DFT results

At the HSE12 level, hexagonal Fe-Ni compound FeNi2 [P-62m, no. 189] shows a theoretical bandgap of 0.00 eV.
According to DFT (LDA), Cs2KRbTe6 [Cm] (remark: doubtful: it includes the strain energy of another functional's geometry) has an energy of mixing ΔE_mix (reference states: CsRbTe3 and CsKTe3, both in space group Cmc21) of 0.635 meV per atom.
According to DFT (LDA), an isolated sheet of trigonal Sc2S3 (scandium sulfide) [P-3m1, no. 164] (3 layers) has a theoretical direct gap Eg,dir of 2.141 eV. Experiment gives bulk Sc2S3 (Fddd) a band gap of 2.78 eV.
At the DFT-HSE06 level, a slab cut parallel to the (110) plane of Ba-Ca-Mg compound BaCa2Mg (about 12 Å thick (on the ordered crystal's own axes)) shows a work function φ of 2.65 eV.
At the DFT-PBEsol level, the (100) face of monoclinic FeF2 (iron fluoride) [C2/m, no. 12] (7.7 Å film) (remark: not the ground state) shows a N(E) within ~0.2 eV of EF of 0.528 states/eV per atom, a spin polarization around the Fermi energy of -100 % and a largest atomic spin magnetic moment of 3.476 μ_B.
According to AM05, tetragonal Hf-Ti-Mn-Pd compound Hf6TiMnPd4 [I4mm, no. 107] (remark: not the ground state; doubtful: it includes the strain energy of another functional's geometry) has a formation enthalpy of -0.40 eV per atom.
According to r²SCAN+rVV10, the (110) face of tetragonal Sc-Pt-Ni compound Sc5PtNi4 [P4/mmm, no. 123] (8.9 Å film) has a surface energy σ of 1.60 J m-2.
At the DFT-r2SCAN level, the (10-10) face of trigonal Co-Au-Cu-Sn compound CoAuCu4Sn6 [P-3m1, no. 164] (7.1 Å film) shows a surface energy σ of 0.94 J m-2.